{"compound": "gamma′-TaCo₃", "system": "Co-site Re, 1 of 24 replaced", "method": "DFT-PBEsol", "a-axis lattice constant [Å]": 3.607, "average bond length at the dopant site (12 nearest neighbors) [Å]": 2.589, "atomic volume change ΔΩ/Ω_0 [%]": 1.633}
{"compound": "Ti₅Sn", "system": "(100)-oriented film, approximately 8 Å thick, with Hf on the outermost Ti sites", "method": "HISS", "density of electronic states g(E) within roughly 0.2 eV on either side of the Fermi level [states/eV per atom]": 0.574}
{"compound": "La₃Bi₇", "system": "(010)-oriented film, approximately 13 Å thick, with Sn on the outermost Bi sites", "method": "BEEF-vdW", "work function Φ [eV]": 3.53}
{"compound": "2H beta-CuCNS", "system": "C-site Zn, 1 of 8 replaced", "method": "DFT-HSE06", "a-axis lattice constant [Å]": 3.905, "unit-cell edge length c [Å]": 11.13, "average distance from the dopant site to its nearest neighbor [Å]": 1.818, "atomic volume change ΔΩ/Ω_0 [%]": 2.391}
{"compound": "Ta₂Nb₄As₃P₃", "space_group": "P1, No. 1", "system": "Nb-site Hf (site 3 of 4), 1 of 16 replaced", "method": "r2SCAN+SOC", "remark": "doubtful: it includes the strain energy of another functional's geometry", "substitution energy [eV]": -0.31}
{"compound": "Na₅PuO₆", "space_group": "C2/m, No. 12", "system": "O-site P (site 1 of 2), 1 of 18 replaced", "method": "DFT-PBEsol", "substitution energy [eV]": 5.91}
{"compound": "Zr₆N", "space_group": "C2/m, No. 12", "system": "N-site As, 1 of 4 replaced", "method": "DFT-r2SCAN", "density of electronic states g(E) within roughly 0.4 eV on either side of the Fermi level [states/eV per atom]": 0.860}
{"compound": "C₂Sn₅Pb", "space_group": "Pmm2, No. 25", "method": "OFR2", "remark": "doubtful: it includes the strain energy of another functional's geometry", "enthalpy of formation [eV/atom]": 0.62}